Calculated properties

Within LAK on r²SCAN geometries, an H atom (neighbours Ga at 1.59 Å (which has 3 O), Zn at 2.03 Å (3 O); nearest O at 2.82 and 2.86 Å) at an O vacancy holding two H (charge +2; as one H on metal and a hydroxyl; the missing O was bonded to 2 Ga and 1 Zn; nearest metals Ga at 1.8 Å, Zn at 2.0 Å, Ga at 2.7 Å, Zn at 3.1 Å and Zn at 3.6 Å) in a-InGaZnO4 at a low density of 5.24 g/cm³ (remark: such values missed their lab check, which had only other elements; a learned potential made the glass) is found to have a ²H quadrupole coupling constant C_Q of 0.075 MHz and an EFG tensor asymmetry of 0.16.